Formula & Symmetry & Case & Theory & Result \\
\hline
rhombohedral In2 O5 Zn2 & R3m, #160 & - & r²SCAN & barrier height for polarisation switching, upper bound 126 meV/atom; polar double-well depth (upper bound) 112 meV/atom; intrinsic coercive field E$_c$ (upper bound) 4884 MV/cm; energy of the nonpolar reference structure relative to the polar phase 112 meV/atom \\
orthorhombic Ag1 Cr1 S2 Se2 Sn1 & Imm2, #44 & absolute temperature 300 K & r²SCAN & median mean free path Λ of thermal energy carriers 58 nm; median speed of heat-carrying phonons 2.0 km s⁻¹; median relaxation time of heat-carrying phonons 24 ps \\
rhombohedral Ca1 F6 Sn1 & R$\bar{3}$, #148 & - & r²SCAN & c$_v$ at 298 K 0.615 J/(g K) \\
monoclinic Mn2 O14 P4 Si1 & C2/c, #15 & - & r²SCAN+U & rms vibrational amplitude of manganese along a single axis at T = 298 K 0.090 angstrom; rms vibrational amplitude of silicon along a single axis at T = 298 K 0.070 angstrom; rms vibrational amplitude of phosphorus along a single axis at T = 298 K 0.078 angstrom; rms vibrational amplitude of oxygen along a single axis at T = 298 K 0.105 angstrom \\